[PET-OMAD-S (machine-learned potential)] platinum germanide (PtGe₂) (Pnnm), (1 0 0)-oriented surface, 11.5 Å slab: surface energy γ = 1.62 J/m2
[PBEsol] GaAl3N4 (Cm), (010) surface, 4.7 Å film: surface energy γ = 2.35 J/m2
[PBEsol] Li2PdO2 (Immm), (010) surface, 3.8 Å film (remark: doubtful: it includes the strain energy of another functional's geometry): surface energy γ = 0.66 J/m2
[r2SCAN] anatase TiO2 (I41/amd), (110) surface, 6.7 Å film (remark: doubtful: it includes the strain energy of another functional's geometry): surface energy γ = 1.51 J/m2; vs measured: TiO2 (anatase, I41/amd): mean surface energy 0.7 J/m²
[PBEsol] chalcopyrite AgInSe2 (I-42d), (110) surface, 10.9 Å film (remark: doubtful: it includes the strain energy of another functional's geometry): surface energy γ = 0.37 J/m2
[PBE+D3(BJ)] zinc-blende AsB (1 1 0) surface, 10.1 Å slab (remark: doubtful: it includes the strain energy of another functional's geometry): surface energy γ = 1.91 J/m2
[PBE] TaW (Cmmm), (100) surface, 11.2 Å film (remark: doubtful: it includes the strain energy of another functional's geometry): surface energy γ = 3.55 J/m2
[r2SCAN] intermetallic Ru₂Ir (1 0 0) surface (Immm), 5.4 Å slab: surface energy γ = 3.11 J/m2
[SevenNet-l3i5 (machine-learned potential)] platinum nickel silicide (PtNi₂Si₆) (P3̄m1), (112̄0)-oriented surface, 7.9 Å slab: surface energy γ = 1.05 J/m2
[rSCAN] t-HfO₂ (1 0 1) surface, 11.7 Å slab (remark: doubtful: it includes the strain energy of another functional's geometry): surface energy γ = 1.35 J/m2
[r2SCAN] ordered PbTe₀.₅S₀.₅ (112̄0) surface (R3̄m), 4.4 Å slab: surface energy γ = 0.20 J/m2
[LDA] TiSi3C4 (P3m1), (11-20) surface, 4.7 Å film (remark: doubtful: it includes the strain energy of another functional's geometry): surface energy γ = 2.70 J/m2
[PBE] nickel indium antimonide (Ni₃In₂Sb₂) (Cm), (0 1 0)-oriented surface, 10.2 Å slab: surface energy γ = 0.92 J/m2
[PBEsol] In5P2As3 (R3m), (11-20) surface, 8.5 Å film: surface energy γ = 0.58 J/m2
[PBEsol] beryllium zinc oxide (Be₃ZnO₄) (Amm2), (1 1 0)-oriented surface, 3.9 Å slab: surface energy γ = 1.28 J/m2
[PBE] hcp Gd (0001) surface, 8.5 Å slab (remark: doubtful: it includes the strain energy of another functional's geometry): surface energy γ = 0.90 J/m2
[rigid-ion Morse (force field)] Ruddlesden-Popper Ba2SnO4 (I4/mmm), (001) surface, 13.3 Å film: surface energy γ = 0.62 J/m2
[optB86b-vdW] rock-salt ZrN (Fm-3m), (001) surface, 6.8 Å film (remark: doubtful: it includes the strain energy of another functional's geometry): surface energy γ = 1.78 J/m2
[MACE-MPA-0+D3(BJ) (machine-learned potential)] copper indium aluminum oxide (Cu₃In₂AlO₆) (C2/m), (1 0 0)-oriented surface, 7.1 Å slab: surface energy γ = 1.92 J/m2
[SevenNet-l3i5 (machine-learned potential)] yttrium aluminum oxide (YAlO₃) (R3̄c), (112̄0)-oriented surface, 10.5 Å slab: surface energy γ = 1.21 J/m2
[PET-OMAD-S (machine-learned potential)] ordered Si₁.₅Ge₀.₅C (1 1 0) surface (C222₁), 13.7 Å slab: surface energy γ = 1.46 J/m2
[rVV10] CuLaOSe (1 0 0) surface (P4/nmm), 8.1 Å slab (remark: doubtful: it includes the strain energy of another functional's geometry): surface energy γ = 0.92 J/m2
[MACE-MPA-0 (machine-learned potential)] cobalt nickel silicide (CoNiSi₂) (Pmc2₁), (0 1 0)-oriented surface, 5.8 Å slab: surface energy γ = 2.90 J/m2
[PW91] tin lead sulfide (SnPb₂S₃) (Immm), (1 0 0)-oriented surface, 8.3 Å slab: surface energy γ = 0.21 J/m2